Computed values

crystal, symmetry, case, theory, remark, result
amorphous Ga-Zn oxide (Ga:Zn = 1:5), -, "O atom (bonded to 1 Ga and 3 Zn at 1.77 to 2.33 Å), defect-free, quenched sample 2", r2SCAN, such values missed their lab check; a learned potential made the glass, quadrupole coupling C_Q of ¹⁷O -3.45 MHz; field-gradient asymmetry η 0.71
GeSi3, P-4m2, "Bi on Ge's site, an ordered alloy", r2SCAN, "may be far off, from a poor partition", Bader charge of the Bi atom (defect charge +1) -0.21 e; Bader charge of the Bi atom (defect charge 0) -0.16 e
gas-phase reaction SnCl3(NHtBu) → SnCl3(NH2) + Me2C=CH2, -, -, ωB97M(2)//PBE0-D3(BJ), not checked against measurements, activation enthalpy at 298 K (one step) 272.6 kJ/mol
α-Al2O3(0001) slab with a fluorinated surface holding 15.3 F per nm², -, "reaction Al* + 3 F* + HI(g) → Al vacancy + AlF2I(g) + HF(g) at a top Al atom (originally bonded to 3 O and 3 F), in-plane supercell area: 1.37 nm2", r2SCAN+rVV10, this method missed its lab check on which materials etch, overall reaction energy per atom removed 5.18 eV
solid Hf(C12H26N2O2)(OiPr)2 (C12H26N2O2 has SMILES CN(CCN(C)CC(C)(C)[O-])CC(C)(C)[O-]), -, "molecular solid, space group: P-1, formula units per primitive cell: 2, packing: hypothetical, from the Ti analog", rev-vdW-DF2, -, density 1.543 g/cm³
amorphous indium gallium zinc oxide with an atomic ratio of In:Ga:Zn = 2:2:1, -, "O atom (bonded to 1 In, 2 Ga and 1 Zn; 2.84 Å from the defect) at interstitial H (charge +1; as a hydroxyl; nearest metals Zn at 2.4 Å, In at 2.4 Å, Zn at 2.6 Å, Ga at 2.7 Å and Zn at 2.9 Å)", r2SCAN, "not checked against measurements; a learned potential made the glass; without the cell's charged background, about 0.2 eV higher per unit of positive charge; with the core hole its sign may differ", initial-state O 1s binding-energy shift (relative to its element's mean in the defect-free film) -0.43 eV; initial-state O 1s binding-energy shift (relative to the same atom without the defect) -0.03 eV
am-InGaZnO4, -, "O atom (bonded to 1 In, 1 Ga and 1 Zn; to 1 In, 1 Ga and 2 Zn without the defect; 2.86 Å from the defect) at interstitial H (charge +1; as a hydroxyl; nearest metals In at 2.6 Å, Ga at 2.7 Å, Zn at 2.7 Å, Zn at 2.8 Å and Ga at 3.0 Å)", r2SCAN, such values missed their lab check; a learned potential made the glass, quadrupole coupling C_Q of ¹⁷O 5.99 MHz; field-gradient asymmetry η 0.15
gas-phase reaction e + AlH3(OH2) → AlH2(OH2) + H⁺ + 2e, -, -, B2GP-PLYP-D3(BJ)//ωB97X-D3(BJ), not checked against measurements, thermochemical threshold energy at 0 K 17.23 eV